Calculated properties

r²SCAN predicts that Ni4Pt2W3 (space group Immm) has a magnetization M of 0.00 Bohr magnetons per atom. r²SCAN gives Nb2O12Y5 (space group C2/m) a magnetization M of 0.00 Bohr magnetons per atom. r²SCAN gives FeNiIn (space group F-43m) a magnetization M of 1.00 Bohr magnetons per atom. r²SCAN gives ordered Sr0.5Ca0.5Ni2 (space group F-43m) (remark: the magnetic order is undecided) a magnetization M of 0.11 Bohr magnetons per atom. r2SCAN+rVV10 gives Ge (space group I-43m) a magnetization M of 0.00 Bohr magnetons per atom. GGA-PBEsol predicts that Ga5InSb29 (space group P3m1) has a magnetization M of 0.00 Bohr magnetons per atom. r²SCAN predicts that Co3Mn2Sb3Ta (space group Imm2) has a magnetization M of 0.78 Bohr magnetons per atom. HSE gives BeMgO4Sn (space group Pnma) a magnetization M of 0.00 Bohr magnetons per atom. r²SCAN gives Ge3Lu8O20Ru (space group P1) a magnetization M of 0.00 Bohr magnetons per atom. r²SCAN gives CoCuGa6Ni2 (space group P3m1) a magnetization M of 0.00 Bohr magnetons per atom. r2SCAN+rVV10 predicts that As6Ge4O25Sn (space group R-3) has a magnetization M of 0.00 Bohr magnetons per atom. r²SCAN gives LaVO4 (space group Pbcn) a magnetization M of 0.00 Bohr magnetons per atom. r2SCAN+rVV10 gives Ba3GeO (space group Imma) a magnetization M of 0.00 Bohr magnetons per atom. r2SCAN+rVV10 predicts that SmI3 (space group Cmcm) (remark: 4f moments left out) has a magnetization M of 0.00 Bohr magnetons per atom. r²SCAN predicts that FeHfTe (space group F-43m) has a magnetization M of 0.00 Bohr magnetons per atom. r²SCAN gives BaLi2Mg2SiTe2 (space group R-3m) a magnetization M of 0.00 Bohr magnetons per atom. r²SCAN gives Gd6O(CO3)6(OH)4 (space group P3) (remark: the magnetic order is undecided) a magnetization M of 0.36 Bohr magnetons per atom. r²SCAN predicts that FeGe2Y (space group P2_1/m) has a magnetization M of 0.00 Bohr magnetons per atom. r²SCAN predicts that Ge4Nb5 (space group P6_3/mcm) has a magnetization M of 0.00 Bohr magnetons per atom. r2SCAN+rVV10 predicts that EuAg2NiC16N12 (space group Pm) (remark: the magnetic order is undecided) has a magnetization M of 0.22 Bohr magnetons per atom. r²SCAN gives Li2Ca4SiTe3 (space group Pmmn) a magnetization M of 0.00 Bohr magnetons per atom. r²SCAN gives Au6LiNi (space group P4/mmm) a magnetization M of 0.00 Bohr magnetons per atom. HSE gives WPN (space group P3m1) a magnetization M of 0.00 Bohr magnetons per atom. r2SCAN+rVV10 gives half-Heusler MgNiSb a magnetization M of 0.00 Bohr magnetons per atom.